C<sub>18</sub>H<sub>16</sub>CuNa<sub>2</sub>O<sub>16</sub> in P-1 / r2SCAN+rVV10 / electron effective mass in a direction tilted 18 degrees from the a axis 26 mₑ / electron effective mass at 20° from c* 42 mₑ
IrFeTi<sub>6</sub> in I4/mmm / DFT (r2SCAN) / average volume per atom 15.7 A^3/atom
AuTi<sub>4</sub>PN<sub>2</sub> in P-6m2 / DFT (r2SCAN) / single-crystal elastic constant C11 318 GPa / single-crystal elastic constant C12 117 GPa / single-crystal elastic constant C13 133 GPa / single-crystal elastic constant C33 365 GPa / single-crystal elastic constant C44 92.4 GPa
C<sub>3</sub>H<sub>10</sub>Br<sub>3</sub>NSn in P2<sub>1</sub> / r2SCAN+rVV10 / bulk modulus 11 GPa
Fe<sub>22</sub>WB<sub>6</sub> in F-43m / DFT (r2SCAN) / average volume per atom 10.4 A^3/atom
GaTi<sub>4</sub>MgN<sub>2</sub> in P-6m2 / DFT (r2SCAN) / plasma energy ħω_p 2.40 eV / root-mean-square Fermi velocity 2.40 ×10⁵ m/s / λ × ρ<sub>0</sub> 22.8 ×10⁻¹⁶ Ω m² / ω<sub>p</sub>,min 1.58 eV / maximum plasma energy ħω_p 2.72 eV / best-axis ρλ 19.1 ×10⁻¹⁶ Ω m²
NpLiRbTe<sub>3</sub> in Cmcm / r2SCAN+rVV10 / DOS effective mass m<sub>d</sub>* of the conduction band 11 mₑ / effective density of states in the conduction band at 300 K 8.7e+20 cm⁻³ / E(next same-spin CB) − E(lowest CB) 0.00 eV / hole effective mass 2.4 mₑ / effective hole mass for density of states calculations 3.2 mₑ / 300 K effective density of valence-band states N<sub>V</sub> 1.5e+20 cm⁻³
C<sub>6</sub>H<sub>18</sub>Cl<sub>4</sub>CoN<sub>2</sub> in P-1 / r2SCAN+rVV10 / spin splitting between the valence band edges 0.84 eV / opposite-spin CBM relative to the overall CBM 2.18 eV